Na3SbO4 (P-43n) by r²SCAN => theoretical band gap 3.0 eV
Yb2RbTlS2Se2 (R3m), -3.6% (0001) biaxial strain by GGA-PBEsol => strain perpendicular to the (0001) plane 3.386 %
Ni3Sn2Bi2 (Cm), -1% biaxial strain in the (010) plane by GGA-PBEsol => cell length a 12.31 Å, b 4.149 Å, length of lattice vector c 5.322 Å, calculated density 10.52 g/cm³, mean nearest-neighbour distance 2.616 Å, min. Bi–1NN distance 2.621 Å
SnSiO4 (C2) by GGA-PBE => CBM effective mass 0.64 mₑ
ZnSnPAs (I212121) by GGA-PBEsol => bulk modulus B 67 GPa
Pb2SnSSe2 (Immm), -0.75% uniaxial deformation along [100] by GGA-PBE => cell volume per atom 29 A^3/atom
HfCrC (Pnma) by r²SCAN => DOS within ~0.4 eV of EF 0.697 states/eV per atom
WMoO6 (P4212) by r²SCAN (remark: doubtful: it includes the strain energy of another functional's geometry) => E_f -2.2 eV per atom
TiW (Cmmm), +1.5% uniaxial deformation along [010] by GGA-PBEsol => DOS within ~0.2 eV of EF 1.325 states/eV per atom, Fermi-surface average of vF 4.183 10⁵ m/s, strain energy 2.491 meV per atom, stress along the uniaxial loading direction (positive for tension) 3.312 GPa
Ge5Sn (I-4m2), +0.75% uniaxial deformation along [001] by GGA-PBEsol => DOS within ~0.2 eV of EF 0.048 states/eV per atom, strain energy 0.305 meV per atom, stress along the uniaxial loading direction (positive for tension) 0.570 GPa
B2 CoAl by GGA-PBE (remark: doubtful) => magnetic moment 0.0 μB per atom
Ge2HfN4 (Pm), +1.5% (010) biaxial strain by GGA-PBEsol => cell length a 8.228 Å, b 3.173 Å, length of lattice vector c 8.430 Å, calculated density 6.379 g/cm³, mean nearest-neighbour distance 1.890 Å, min. N–1NN distance 1.851 Å
Ta3Si5 (P4/mmm), under an applied pressure of 10 GPa by GGA-PBEsol => cell volume per atom 14 A^3/atom
La2TiCoO6 (Fm-3m) by HSE06 (remark: doubtful: a missing or small moment may come from starting with too little spin, or none) => magnetic moment 0.1 μB per atom
Ge3Sn3N8 (C2) by PET-OMat-S (machine-learned potential) => bulk modulus B 125 GPa
Sc5InN6 (P2/m) by GGA-PBE (remark: doubtful: it includes the strain energy of another functional's geometry) => E_f -1.5 eV per atom